First-principles data

SnSc₄C₂Sb (space group P-6m2, hexagonal) was studied in MACE-MPA-0 (machine-learned potential), where its lowest optical phonon at the zone centre (negative if imaginary) equals 50.89 cm⁻¹. Pt₃Hf₂Sc (space group P4/mmm, tetragonal) was studied in HISS, where its lowest optical phonon at the zone centre (negative if imaginary) equals 27.56 cm⁻¹.